Computed values

With HSE, we obtain for CsSnBiI4Br2 [Cc] a computed E_gap of 3.04 eV.
Calculations on a (101̄0) slab of Ca-Pd-Bi compound Ca₆PdBi₂ (about 7 Å thick (on the ordered crystal's own axes), with Mg for the outermost Ca) with HSE yield a computed E_gap of 0.00 eV.
With HSE, we obtain for the Nb-Pt compound Nb₂Pt₃ [Immm] a computed E_gap of 0.00 eV.
With HISS, we obtain for the (100) surface plane of Na₂SrCoO₄ (sodium strontium cobalt oxide) [I4̄] (11.4 Å film) a computed E_gap of 3.19 eV.
With HSE, we obtain for Zr₂TiPt₄Si₄ (zirconium titanium platinum silicide) [Immm] a computed E_gap of 0.00 eV.
With r²SCAN, we obtain for the (101̄0) surface plane of Mg-La-Pd compound MgLaPd₂ [R3̄m] (7.8 Å film) a computed E_gap of 0.00 eV.
With LDA, we obtain for NaCrSe₂ (sodium chromium selenide) [R3m] a computed E_gap of 0.49 eV.
Calculations on the (010) surface of LuBiO4 [C2/c] (10.9 Å film) with PBEsol+D3(BJ) yield a computed E_gap of 0.96 eV.